DFT results

Q: What does BLYP give for HfWCo (space group Fmmm)?
A: The density of electronic states g(E) within roughly 0.2 eV on either side of the Fermi level is 0.803 states/eV per atom.

Q: What does PBEsol give for the (11-20) surface of GaVC2 (space group P3m1) (8.4 Å film)?
A: The density of electronic states g(E) within roughly 0.2 eV on either side of the Fermi level is 0.370 states/eV per atom.

Q: What does PBE+D4 give for a (001) film of As1 Cu1 S1 (ca. 11 Å thick)?
A: The density of electronic states g(E) within roughly 0.2 eV on either side of the Fermi level is 0.422 states/eV per atom.

Q: What does PBE give for a (100)-oriented surface of Nb1 Ti1 (space group Cmmm, No. 65) (6.5 Å thick film)?
A: The density of electronic states g(E) within roughly 0.2 eV on either side of the Fermi level is 1.452 states/eV per atom.

Q: What does r²SCAN give for Co1 Fe1 Sc1 Ta1 (space group P4mm, No. 99)?
A: The density of electronic states g(E) within roughly 0.2 eV on either side of the Fermi level is 0.452 states/eV per atom, the average Fermi velocity is 4.040 10⁵ m/s, the spin polarisation near the Fermi level is 60.63 % and the max. atomic spin moment ms is 1.248 μ_B.

Q: What does WC give for a (001)-oriented surface of Mo1 Ta1 W2 (space group C2/c, No. 15) (9.0 Å thick film)?
A: The density of electronic states g(E) within roughly 0.2 eV on either side of the Fermi level is 0.672 states/eV per atom.

Task: estimate the revPBE+D3(BJ) result for a (0001)-oriented surface of Cu3 Sn1 (space group P63/mmc, No. 194) (8.4 Å thick film).
Answer: density of electronic states g(E) within roughly 0.2 eV on either side of the Fermi level 0.275 states/eV per atom

Task: estimate the PBEsol result for a (010)-oriented surface of As1 Co1 Pd1 (space group Pnma, No. 62) (7.4 Å thick film).
Answer: density of electronic states g(E) within roughly 0.2 eV on either side of the Fermi level 0.735 states/eV per atom